Computed values

Within r²SCAN, Ir_Ni in fluorite-type NiSi2 (remark: not checked against measurements) is found to have an isotropic elastic dipole (positive for lattice expansion) of 6.0 eV.

Within GGA-PBEsol, S_Si in fluorite-type CoSi2 (remark: not checked against measurements) is found to have an isotropic elastic dipole (positive for lattice expansion) of -0.1 eV.

Cl_C in rock-salt CTa (space group Fm-3m, No. 225) was studied in RPBE (remark: not checked against measurements), where its isotropic elastic dipole (positive for lattice expansion) equals 24.5 eV.

Within RPBE, Be on Cu's site in Cu (space group Fm-3m) (remark: the same calculation in PBEsol missed its lab check) is found to have an isotropic elastic dipole (positive for lattice expansion) of -2.8 eV.

Within RPBE, Re_Ni in Ni (remark: this method missed its lab check) is found to have an isotropic elastic dipole (positive for lattice expansion) of 4.4 eV.

Within RPBE, Cr_Ru in B2 AlRu (remark: not checked against measurements) is found to have an isotropic elastic dipole (positive for lattice expansion) of 1.9 eV.

Within GGA-PBEsol, P_W in W (remark: this method missed its lab check) is found to have an isotropic elastic dipole (positive for lattice expansion) of -7.6 eV.

Na_i in Si (lowest-energy configuration for each charge state) was studied in r²SCAN, where its diagonal component of the isotropic elastic dipole tensor, P_11 = P_22 = P_33 (charge state +1, E_F at VBM, positive for lattice expansion) equals 9.0 eV.

Within DD-r2SCAN, Rh on Si's site in zinc-blende SiGe (space group F-43m) (an ordered alloy, in its lowest form at each charge) (remark: not checked against measurements) is found to have a diagonal component of the isotropic elastic dipole tensor, P_11 = P_22 = P_33 (charge state +1, E_F at VBM, positive for lattice expansion) of -0.5 eV.

W_Ni in B2 AlNi was studied in RPBE (remark: not checked against measurements), where its isotropic elastic dipole (positive for lattice expansion) equals 8.3 eV.

Ni on Al's site in Al (space group Fm-3m) was studied in RPBE (remark: the same calculation in PBEsol missed its lab check), where its isotropic elastic dipole (positive for lattice expansion) equals -5.0 eV.

N_C in rock-salt CTi (space group Fm-3m, No. 225) was studied in RPBE (remark: not checked against measurements), where its isotropic elastic dipole (positive for lattice expansion) equals -1.9 eV.

In_Ga in gallium phosphide GaP (lowest-energy configuration for each charge state) was studied in HSE (remark: not checked against measurements), where its elastic dipole P at charge 0, with P_ij = P δ_ij (positive for expansion of the host) equals 5.3 eV.

Within HSE, Cr_Mg in magnesium oxide MgO (lowest-energy configuration for each charge state) (remark: the supercell may bias an open shell's anisotropy; not checked against measurements) is found to have a diagonal component of the isotropic elastic dipole tensor, P_11 = P_22 = P_33 (charge state +1, E_F at VBM, positive for lattice expansion) of -1.0 eV.

Interstitial He in rock-salt ZrN (space group Fm-3m) (in the lowest form on its migration path) was studied in RPBE (remark: not checked against measurements), where its isotropic elastic dipole (positive for lattice expansion) equals 8.5 eV.

Within RPBE, substitutional vanadium in Au (remark: the same calculation in PBEsol missed its lab check) is found to have an isotropic elastic dipole (positive for lattice expansion) of -1.7 eV.